Formula; System; Theory; Remark; Shortest bond from adsorbate O to surface In [Å]; Shortest bond from adsorbate C to surface O [Å]; d_min(H···O) for O-H···O hydrogen bonds donated by the surface [Å]; Largest change in C-O bond length on adsorption [Å]; Largest change in W-C bond length on adsorption [Å]
W(CO)₆-adsorbed hydroxylated bixbyite In₂O₃ (111) surface, 3.4 bridging OH groups/nm²; non-dissociative adsorption, θ = 0.56 nm⁻²; r2SCAN+rVV10; a bond of the surface opens; 2.29; 1.26; 2.04; 0.225; 0.191